Calculated properties

According to r2SCANh, tetragonal BaHfN2 (barium hafnium nitride) in P4/nmm, No. 129 has a heat of formation of -1.58 eV per atom.
Measurements on FeVO4 (P-1) find a formation enthalpy of -277.72 kcal/mol (298 K). According to DFT-HSE06, wolframite-type FeVO4 has a heat of formation of -2.05 eV per atom.
According to DFT-r2SCAN, rhombohedral SmBN2 in R-3c, No. 167 has a heat of formation of -1.59 eV per atom.
At the DFT-r2SCAN level, orthorhombic NaAg3O2 (sodium silver oxide) in Ibam, No. 72 shows a heat of formation of -0.57 eV per atom.